DFT results

When the initial uptake of (1,3-cyclohexadiene)(p-cymene)ruthenium after the inhibitor acetylacetone (enol) (100 Pa; a layer with a one-molecule gap in each cell wherever it stays) on bare Ru(0001) vs. methylated amorphous SiO$_2$ standing in for SiOCH, σ(Si-CH$_3$) = 2.8 nm⁻², σ(OH) = 1.4 nm⁻² (precursor at 10 Pa) is calculated with transition-state theory on r2SCAN+rVV10 (no better than guessing on published processes) (remark: this method missed its lab check on sticking probabilities; first steps on ideal surfaces, not a film's selectivity; one patch of a glass that a learned potential made; the limits are for a further step that takes 1 s or no time; the slab may have a lower form; this approach missed its lab check on selectivity; uptake on Ru(0001) is rough; uptake on SiOCH may be too low), the log10 uptake-rate ratio, Ru(0001) over SiOCH, at 150 °C (lower bound) is 6.7, the log10 uptake-rate ratio, Ru(0001) over SiOCH, at 250 °C (lower bound) is 5.4, the log10 uptake-rate ratio, Ru(0001) over SiOCH, at 350 °C (lower bound) is 4.7, the orders of magnitude by which uptake on Ru(0001) is faster than on SiOCH at 150 °C, upper limit is 12.0, the orders of magnitude by which uptake on Ru(0001) is faster than on SiOCH at 250 °C, upper limit is 12.2 and the orders of magnitude by which uptake on Ru(0001) is faster than on SiOCH at 350 °C, upper limit is 12.5.